{"formula": "trigonal NiZnSn2", "sg": "P-3m1", "xc": "r2SCAN", "E_form [eV/atom]": -0.11}
{"formula": "HfTaSiGe", "sg": "Pm", "xc": "PBEsol", "E_form [eV/atom]": -0.52}